Simulation summary

orthorhombic B2NP in Pmn21
functional: OFR2
formation energy: -0.41 eV/atom

tetragonal Sr2MnSnO6 in I4/m
functional: LDA+U
largest spin moment on one atom: 2.837 μB